First-principles data

Q: What does DFT (r2SCAN) give for Ni₄As₃Te₂ (#160)?
A: The volumetric mass density is 7.44 g/cm³, the energy relative to competing phases is 6 meV atom⁻¹, the energy of cohesion is 3.79 eV/atom and the DOS at EF is 0.50 per eV per atom.

Q: What does r2SCAN+rVV10 give for K2PdCl4 (P4/mmm)?
A: The volumetric mass density is 2.76 g/cm³, the energy relative to competing phases is -47 meV atom⁻¹ and the energy of cohesion is 3.31 eV/atom.
Measurements on it find a density of 2.67 g/cm³ (flotation).

Q: What does DFT (r2SCAN) give for ZnCuNi₃Sr (#187)?
A: The volumetric mass density is 7.28 g/cm³, the energy relative to competing phases is 17 meV atom⁻¹, the energy of cohesion is 3.62 eV/atom and the DOS at EF is 0.58 per eV per atom.

Q: What does DFT (r2SCAN) give for ThCr2Si2-type Co₂SrSi₂?
A: The volumetric mass density is 5.26 g/cm³, the energy relative to competing phases is -10 meV atom⁻¹, the energy of cohesion is 4.57 eV/atom and the DOS at EF is 0.31 per eV per atom.

Task: estimate the DFT (r2SCAN) result for GaKGeTe₄ (#82).
Answer: volumetric mass density 4.33 g/cm³, energy relative to competing phases 29 meV atom⁻¹ and energy of cohesion 2.86 eV/atom

Q: What does DFT (r2SCAN) give for TmNi2Si2 (I4/mmm)?
A: The volumetric mass density is 7.90 g/cm³, the energy relative to competing phases is -57 meV atom⁻¹ and the DOS at EF is 0.59 per eV per atom.

Q: What does BEEF-vdW give for RhPtSb2 (P-3m1)?
A: The volumetric mass density is 10.78 g/cm³ and the DOS at EF is 0.52 per eV per atom.

Task: estimate the DFT (r2SCAN) result for Na₃Sc₂P₃O₁₂ (#155).
Answer: volumetric mass density 2.76 g/cm³, energy relative to competing phases 58 meV atom⁻¹ and energy of cohesion 5.60 eV/atom
In experiments on Na3Sc2P3O12 (monoclinic), the density is 2.81 g/cm³.

Q: What does DFT (r2SCAN) give for Ti4Ta2Ga2C5 (P-3m1)?
A: The volumetric mass density is 7.85 g/cm³, the energy relative to competing phases is 27 meV atom⁻¹, the energy of cohesion is 6.85 eV/atom and the DOS at EF is 0.37 per eV per atom.

Task: estimate the DFT (r2SCAN) result for Nb₃C₂S₂ (#164).
Answer: volumetric mass density 5.89 g/cm³, energy of cohesion 6.65 eV/atom and DOS at EF 0.49 per eV per atom

Q: What does r2SCAN+rVV10 give for La₂CO₂ (#12)?
A: The volumetric mass density is 6.44 g/cm³, the energy of cohesion is 6.96 eV/atom and the DOS at EF is 0.189 per eV per atom.

Q: What does DFT (PBE) give for AuLa (#221)?
A: The volumetric mass density is 10.27 g/cm³, the energy of cohesion is 4.42 eV/atom and the DOS at EF is 0.90 per eV per atom.

Task: estimate the DFT (r2SCAN) result for GaInHgS₄ (#82).
Answer: volumetric mass density 5.02 g/cm³, energy relative to competing phases 20 meV atom⁻¹ and energy of cohesion 3.14 eV/atom

Task: estimate the DFT (r2SCAN) result for Ti₂NdKO₆ (#10).
Answer: volumetric mass density 4.10 g/cm³

Q: What does DFT (r2SCAN) give for PdFeSb (#129)?
A: The volumetric mass density is 9.17 g/cm³, the energy relative to competing phases is 140 meV atom⁻¹, the energy of cohesion is 3.92 eV/atom and the DOS at EF is 0.68 per eV per atom.

Q: What does DFT (r2SCAN) give for Pb₂RbF₅ (#140)?
A: The volumetric mass density is 6.48 g/cm³, the energy relative to competing phases is 56 meV atom⁻¹ and the energy of cohesion is 3.94 eV/atom.